Simulation summary

Calculations on MgCoRh2N in P4/mmm with r²SCAN yield a Re ε$_{r}$ at 633 nm wavelength of -8.5 and an imaginary part of the dielectric function at 633 nm of 18.